Simulation summary

At the PBE level, Ni₂Cu₃Ag in Amm2, No. 38 (remark: doubtful) shows a density of electronic states g(E) within roughly 0.4 eV on either side of the Fermi level of 0.734 states/eV per atom.
At the PBE level, AlB2-type ZrB₂ in P6/mmm, No. 191 shows a density of electronic states g(E) within roughly 0.4 eV on either side of the Fermi level of 0.096 states/eV per atom.
At the optB88-vdW level, a neutral vacancy on the fluorine sublattice in CoTiF₆ in Fm3̄m, No. 225 (32-atom cell) (remark: not the ground state) shows a density of electronic states g(E) within roughly 0.4 eV on either side of the Fermi level of 0.462 states/eV per atom, a spin polarisation in the vicinity of the Fermi level of -99.94 %, a net spin magnetization integrated over the cell of 11 μ_B and a largest local spin magnetic moment μ_spin of 2.604 μ_B.
At the revTPSS level, C15 ZrMo2 in Fd-3m shows a density of electronic states g(E) within roughly 0.4 eV on either side of the Fermi level of 0.616 states/eV per atom.
At the PBEsol level, MnCo₃B₄ in Pm, No. 6 shows a density of electronic states g(E) within roughly 0.4 eV on either side of the Fermi level of 0.637 states/eV per atom, a spin polarisation in the vicinity of the Fermi level of -32.94 %, a largest local spin magnetic moment μ_spin of 1.196 μ_B and an enthalpy of mixing ΔH_mix from the Pnma end members CoB and MnB of 44.99 meV/atom.
According to PBE+D3(BJ), an aluminum dopant on an iridium site in IrTe₂ in C2/m, No. 12 (under +0.75% of biaxial strain in the (11-20) plane, 12.5% Al) has a density of electronic states g(E) within roughly 0.4 eV on either side of the Fermi level of 0.521 states/eV per atom.
At the r2SCAN level, Mo substituting for Ta (site 2 of 4) in Ta2Nb2AsP3 in Cm (25% Mo) shows a density of electronic states g(E) within roughly 0.4 eV on either side of the Fermi level of 0.264 states/eV per atom.
According to PBE, ScGeSbTe4 in R3m has a density of electronic states g(E) within roughly 0.4 eV on either side of the Fermi level of 0.128 states/eV per atom.
According to r2SCAN, neutral interstitial oxygen in PtSn₄ in C2/c, No. 15 (30-atom cell) has a density of electronic states g(E) within roughly 0.4 eV on either side of the Fermi level of 0.298 states/eV per atom.
At the PBE level, a neutral vacancy on the tin sublattice in SnCSi₆ in R3m, No. 160 (32-atom cell) shows a density of electronic states g(E) within roughly 0.4 eV on either side of the Fermi level of 0.243 states/eV per atom.
At the PBEsol level, a chromium dopant on a manganese site in MnNi₂Al in Fm3̄m, No. 225 (25% Cr) shows a density of electronic states g(E) within roughly 0.4 eV on either side of the Fermi level of 0.781 states/eV per atom, a spin polarisation in the vicinity of the Fermi level of -11.84 %, a net spin magnetization integrated over the cell of 14.75 μ_B and a largest local spin magnetic moment μ_spin of 3.132 μ_B.
At the PBEsol level, an oxygen dopant on a nitrogen site (site 1 of 5) in Zr₅HfCN₅ in P3m1, No. 156 (1 in 15) shows a density of electronic states g(E) within roughly 0.4 eV on either side of the Fermi level of 0.295 states/eV per atom.